thermal ALD of Mo5Si3 on Si-terminated Mo5Si3(110) from MoCl5, then Si2H6 (doses: 10 Pa for 2 s then 100 Pa for 10 s, with 5 s purges) was studied in a mean-field microkinetic model on r2SCAN+rVV10//rev-vdW-DF2 (worse than guessing on published processes) (remark: this model missed its lab check; some by-products' volatility is assumed; no growth of Mo5Si3; that may be false, as this functional puts deposition too far uphill), where its net Mo growth per cycle (100 °C) equals 0.00 atoms/nm², its net Si growth per cycle (100 °C) equals 0.00 atoms/nm², its net Mo growth per cycle (200 °C) equals 0.00 atoms/nm² and its net Si growth per cycle (200 °C) equals 0.00 atoms/nm². CoH(PF3)4* ⟶ CoH(PF3)3* + PF3* on Co/Si-terminated CoSi(100) with an I areal density of 3.8 atoms per nm² (A = 1.56 nm²) was studied in RPBE//rev-vdW-DF2 (remark: the search may have missed a lower arrangement of the layer; the clean surface's value is doubtful), where its energy of the transition state less that on the clean surface, both relative to the gas equals 1.46 eV. Within r2SCAN on HSE06 geometries, W_{Al} in 2H-aluminum nitride (charge 0, spin 3/2, about Cs symmetry, nucleus: W with 4 N at 2.00 to 2.18 Å, part of the defect and with the most spin) (remark: the ground state is unsure) is found to have a net spin on the atom (in its Voronoi cell) of 1.912 electrons. Within PBEsol, Sn at the coincidence boundary between W (001) and TiN (001) (0.80 nm² of interface per solute atom, surface cell ratio 8:9, relative rotation 45°, residual TiN strain -0.2% / -0.2%) (remark: not checked against measurements; an idealized interface, with no sites tried inside the TiN) is found to have a segregation energy from a substitutional site in bulk W (negative if bound) (most stable site) of -1.72 eV. one adsorbed Zn atom on an Mo(100) substrate was studied in transition-state theory on PBEsol (remark: the same calculation in r2SCAN+rVV10 missed its lab check on barriers), where its rate per path of hopping in the easiest direction (25 °C) equals 0.048 s⁻¹, its rate per path of hopping in the easiest direction (100 °C) equals 31 s⁻¹, its rate per path of hopping in the easiest direction (250 °C) equals 51000 s⁻¹ and its rate per path of hopping in the easiest direction (400 °C) equals 3e+06 s⁻¹. Within r2SCAN molecular dynamics, the recoil ejection of GeCl from the surface of initially bare Ge(100), with buckled dimers (p(2×2)), then modified (added HCl: 0.8 per nm²) (kick along the outward normal to the group GeCl as a whole, which has 3 Ge-Ge bonds to the surface and whose Ge lies 2.04 Å below the highest atom, 1.28 nm² cell at 0 K) (remark: not checked against measurements) is found to have an outward kinetic energy left to the GeCl once it has escaped (estimated after a recoil of 6.716 eV) of 0.37 eV and an outward kinetic energy left to the GeCl once it has escaped (estimated after a recoil of 7.103 eV) of 0.76 eV. Within r2SCAN + a Boltzmann size-effect model, Ca2Pt2Cd (space group Immm, orthorhombic) ((100)-oriented single crystal, current in the (100) plane at 90° to [010], completely diffuse boundary scattering at the surfaces) (remark: not checked against measurements; its bulk resistivity comes from a calculation that missed its lab check) is found to have a square-wire resistivity at 295 K (5 nm wide) of 49.2 μΩ cm, a square-wire resistivity at 295 K (10 nm wide) of 31.2 μΩ cm and a square-wire resistivity at 295 K (20 nm wide) of 22.0 μΩ cm. Within r2SCAN with a full core hole, an O atom (neighbours Ga at 1.85 Å (which has 4 O), Ga at 1.88 Å (5 O), Ga at 2.01 Å (5 O)) in amorphous Ga2O3 (defect-free, quenched sample 8, 1 eV broadening, energy scale calibrated to ZnO's measured peak) (remark: not checked against measurements; a learned potential made the glass) is found to have a peak cross-section of the O K-edge absorption (1st of 3 peaks) of 1.52 Mb, a peak cross-section of the O K-edge absorption (2nd of 3 peaks) of 0.78 Mb and a peak cross-section of the O K-edge absorption (3rd of 3 peaks) of 0.33 Mb. Within rev-vdW-DF2, the SiH3SiH2–H bond-breaking step Si2H6* → SiH3SiH2* + H* on Si-terminated CoSi2(111) with 3.4 acac nm⁻² preadsorbed (1.49 nm² cell, acac: acetylacetonate) (remark: this method missed its lab check on clean surfaces' barriers; the layer has a lower arrangement that the search missed; the surface itself rearranges; the layer rearranges into a higher form than its reference, and a lower one may exist) is found to have an activation barrier from the adsorbed reactant of 0.99 eV and an energy of the transition state relative to the gas-phase reactant of 0.73 eV. Within rev-vdW-DF2, adsorbed Zn(C2H5)2 on Ru(0001) with preadsorbed Cl at 5.9 atoms/nm² (A = 1.02 nm²) (remark: an adsorbed state may be short-lived; only a state on top of the layer, and a chemisorbed one may have been missed) is found to have a Zn-C bond length within the adsorbate of 1.95 Å and a C-C bond length within the adsorbate of 1.53 Å. Within HSE06, S_Si in the vicinity of the Si4O5N2/Si(001) interface (2.9 Å from interface 1 on the Si side) (remark: one site in one model; this method missed its lab check) is found to have a transition level above valence band of Si (+2/+1) of 0.26 eV and a transition level above valence band of Si (+1/0) of 0.89 eV. a Si dangling bond (backed by three Si) with added O near the interface of Si2N2O on Si(001) (1.0 Å into the Si from interface 2) was studied in r2SCAN (remark: one site in one model; the site was built around H, so may be tight; a lower structure may be missing; the passivant also bonds to other atoms; not checked against measurements), where its passivation reaction energy (negative if exothermic) exchanging atoms with O2 molecules (Fermi level at mid-gap of Si) equals -3.90 eV and its passivation reaction energy (negative if exothermic) from H2O, releasing H2 (Fermi level at mid-gap of Si) equals -1.42 eV.